First-principles data

CsTa3O8 (cesium tantalum oxide) in R-3c; DFT-HSE06; calculated electronic band gap: 5.0 eV